Calculated properties

mBEEF gives a Sc substitutional on Mg (Sc_Mg) in magnesium vanadium iodide (MgVI4) (space group No. 166) (substitution level 1/4) a net μ_spin per cell of 13 μB and a maximum spin magnetic moment on a single atom of 2.721 μB. SCAN+rVV10 predicts that a neutral vacant Sr site (Va_Sr) in SrH2S2 (space group No. 164) (45-atom simulation cell) has a net μ_spin per cell of 2 μB and a maximum spin magnetic moment on a single atom of 0.215 μB.